First-principles data

With r2SCAN meta-GGA, we obtain for Ti3(CN2)N3 (space group Pmmm) a total magnetic moment per atom of 0.00 μ_B/atom.
With G0W0 from r²SCAN (with r²SCAN's spin-orbit coupling added), we obtain for Ba2SnTe4 (space group P2_1/m) a smallest direct bandgap in single-shot GW (G₀W₀) with spin–orbit effects of 1.63 eV and a theoretical difference between the direct and fundamental band gaps (G0W0+SOC) of 0.06 eV.